Simulation summary

[SCAN+rVV10] LaLiTe2 (R-3m): formation enthalpy = -1.53 eV atom⁻¹
[GGA-PBEsol] In4NSb3 (P3m1): calculated band gap = 0.00 eV
[HSE06] ordered Cs0.5K0.5HI2 (I422), 1.5 GPa (remark: without LO-TO splitting): top zone-centre optical mode = 739 cm⁻¹
[r²SCAN] ScSr2 (R-3m): electronic density of states near the Fermi level (within about 0.2 eV) = 2.238 states/eV per atom, ⟨v_F⟩ = 1.339 10⁵ m/s, intraband plasma frequency ω_p (isotropic average) = 2.229 eV, in-plane Drude plasma frequency = 2.340 eV, c-axis unscreened plasma energy = 1.988 eV, bulk resistivity × MFP, directional mean = 18.62 10⁻¹⁶ Ω m²
[LDA] Ga2InNSb2 (Imm2): electronic density of states near the Fermi level (within about 0.2 eV) = 0.087 states/eV per atom
[rVV10] HTeY (C2/m): crystallographic density D_x = 3.848 g/cc, mean nearest-neighbour (NN) spacing = 2.229 Å, a = 7.509 Å, unit-cell parameter b = 4.335 Å, lattice parameter c = 11.76 Å, β (conventional cell) = 101.3 degrees
[LDA] Cd2GaLiS4 (I-42m): formation enthalpy = -0.90 eV atom⁻¹
[r²SCAN] ordered Sn0.5Ge0.25Si0.25O2 (Imm2): lowest optical phonon frequency at Γ (imaginary shown as negative) = 110.6 cm⁻¹
[PET-OMAD-S (machine-learned potential)] Ba2MgSeO6 (Fm-3m): G_VRH = 79.13 GPa, isotropic Young's modulus in the Voigt–Reuss–Hill (VRH) scheme = 196.6 GPa, c11 = 198.3 GPa, c12 = 91.53 GPa, c44 = 103.0 GPa, Poisson's ratio (Voigt–Reuss–Hill average) = 0.242
[WC] Cu2HgSSeSiTe2 (Cm), shear strain of +3.6% between the [001] and [010] directions (remark: doubtful: the gap is so narrow that the bands may be crossed or inverted): calculated direct band gap = 0.108 eV
[PBEsol+DMFT] RuO2 (P42/mnm), -2.25% biaxial strain in the (001) plane: largest long-lived d-shell local moment in the paramagnetic state = 0.517 μ_B, largest unscreened (instantaneous) d-shell local moment = 1.621 μ_B, quasiparticle mass enhancement factor m*/m_b = 1.536
[r²SCAN] CuNiPt2 (Pmmm): lowest optical phonon frequency at Γ (imaginary shown as negative) = -76.76 cm⁻¹